Simulation summary

DFT-r2SCAN predicts that the neutral H interstitial in monoclinic Sn₂Se₃ (Cc, no. 9) (30-atom host supercell, Se-rich regime) has an E_form of 0.88 eV.
DFT-PBEsol gives a neutral vacancy on the Pd sublattice (site 3 of 5) in tetragonal ordered Zr₀.₅Ti₀.₅Pd₇ (P4/mmm, no. 123) (32-atom supercell, elemental reference states) an E_form of 1.87 eV.
DFT-HSE06 gives the neutral C interstitial in tetragonal Ga₃Pt₄ScLa₂ (P4̄m2, no. 115) (30-atom supercell, elemental reference states) (remark: doubtful: it includes the strain energy of another functional's geometry) an E_form of 1.26 eV.
r2SCAN+rVV10 gives a neutral vacancy on the Ni sublattice (site 2 of 3) in monoclinic Ni₃Co₅Si₄ (Pm, no. 6) (24-atom supercell, elemental reference states) (remark: doubtful: it includes the strain energy of another functional's geometry) an E_form of 1.28 eV.
TPSS gives a neutral vacancy on the Se sublattice (site 2 of 2) in orthorhombic Pb₈SSe₆Te (Cmmm, no. 65) (32-atom supercell, elemental reference states) (remark: doubtful: it includes the strain energy of another functional's geometry) an E_form of 2.42 eV.
DFT-HSE06 predicts that a neutral C vacancy (next to 4 Si) in SnSi4C (Cm) (36-atom cell, from the pure elements) (remark: doubtful: it includes the strain energy of another functional's geometry) has an E_form of 0.59 eV.
r2SCAN+rVV10+SOC predicts that a neutral vacancy on the Se sublattice in rhombohedral Zn₃HgS₃Se (R3m, no. 160) (32-atom supercell, elemental reference states) (remark: doubtful: it includes the strain energy of another functional's geometry) has an E_form of 2.50 eV.
DFT-HSE06 predicts that neutral Sb on the Te site (3-fold site) in a sheet of Bi₂Sb₂Se₃Te₃ (20-atom supercell, elemental reference states) (remark: doubtful: the cells may differ in a second way, such as a distortion that only some of them made, so their differences needn't come from the stated change) has an E_form of 1.05 eV.
DFT-HSE06 predicts that a neutral S self-interstitial in tetragonal ordered Mg₀.₅Hg₀.₅S (I4̄2d, no. 122) (40-atom supercell, elemental reference states) (remark: doubtful: it includes the strain energy of another functional's geometry) has an E_form of 1.30 eV.
PET-OMat-S (machine-learned potential) predicts that neutral Mo on the Ni site in tetragonal Au₂NiMo (P4mm, no. 99) (32-atom supercell, elemental reference states) has an E_form of 0.63 eV.
SCAN+rVV10 gives a neutral vacancy on the Ge sublattice in cubic NiHfGe (F4̄3m, no. 216) (24-atom supercell, elemental reference states) (remark: doubtful: it includes the strain energy of another functional's geometry) an E_form of 4.95 eV.
PET-OMat-S (machine-learned potential) gives a neutral vacancy on the Al sublattice (site 1 of 2) in trigonal Al₄La₃Si₆ (P3̄m1, no. 164) (52-atom supercell, elemental reference states) an E_form of 1.63 eV.
SevenNet-0 (machine-learned potential) predicts that a neutral Pd vacancy (site 3 of 5) in MgPd14In (P4/mmm) (32-atom cell, from the pure elements) has an E_form of 1.24 eV.
rev-vdW-DF2 predicts that a neutral vacancy on the Se sublattice (site 4 of 4) in trigonal ordered In₀.₅Ga₀.₅Se (P3m1, no. 156) (32-atom supercell, elemental reference states) has an E_form of 2.74 eV.
DFT-r2SCAN predicts that a neutral B vacancy in Ti3B2 (P4/mbm) (30-atom cell, B-rich) has an E_form of 2.90 eV.
DFT-HSE06 predicts that a neutral vacancy on the Au sublattice (next to 4 Ag and 8 Au) in tetragonal Ag₂Au₃ (I4/mmm, no. 139) (25-atom host supercell, Ag-rich regime) (remark: doubtful: it includes the strain energy of another functional's geometry) has an E_form of 0.64 eV.
DFT-r2SCAN predicts that neutral Cu on the Pt site (site 3 of 3) in monoclinic Cu₇Pt₅ (C2/m, no. 12) (36-atom host supercell, Pt-rich regime) has an E_form of 0.33 eV.
AM05 gives a neutral vacancy on the Y sublattice (next to 8 Al, 2 Y and 4 Zn) in orthorhombic Al₃ZnY₂ (Fmmm, no. 69) (36-atom supercell, elemental reference states) (remark: doubtful: it includes the strain energy of another functional's geometry) an E_form of 3.59 eV.
DFT-HSE06 predicts that neutral Hf on the vanadium site (site 2 of 3) in trigonal V₃Nb₂HfN₆ (P3m1, no. 156) (48-atom supercell, elemental reference states) (remark: doubtful: it includes the strain energy of another functional's geometry) has an E_form of -1.49 eV.
r2SCAN+D3(BJ) predicts that a neutral Te self-interstitial in rhombohedral SnK₂TeO₆ (R3, no. 146) (30-atom supercell, elemental reference states) has an E_form of 4.19 eV.
MACE-MPA-0 (machine-learned potential) predicts that a neutral Se self-interstitial in rhombohedral Y₈As₃Te₄Se (R3̄m, no. 166) (32-atom supercell, elemental reference states) has an E_form of 1.62 eV.
OFR2 predicts that a neutral vacancy on the Pb sublattice (site 3 of 4) in triclinic SnPb₇Se₈ (P1̄, no. 2) (32-atom supercell, elemental reference states) (remark: doubtful: it includes the strain energy of another functional's geometry) has an E_form of 1.63 eV.
DFT-r2SCAN predicts that a neutral vacancy on the Sc sublattice in tetragonal Rh₂ScSi (I4/mmm, no. 139) (32-atom supercell, elemental reference states) has an E_form of 2.79 eV.
WC predicts that a neutral vacancy on the O sublattice (site 1 of 3) in orthorhombic MgSO₄ (Pmn2₁, no. 31) (24-atom supercell, elemental reference states) (remark: doubtful: it includes the strain energy of another functional's geometry) has an E_form of 2.73 eV.